Computed values

InCuTiCl6 (space group P312), +0.75% biaxial strain in the (0001) plane by GGA-PBEsol → energy relative to the unstrained structure 0.335 meV atom⁻¹, mean in-plane normal stress in the tension-positive convention 0.298 GPa